Calculated properties

1. Si(nPr)Cl3 adsorbed on amorphous SiO2 with 4.1 Si-CH3 per nm², coverage 0.69 per nm², intact: r2SCAN+rVV10 (remark: not checked against measurements; one small patch, and a learned potential made the glass) E_ads (negative for stable adsorption) -0.57 eV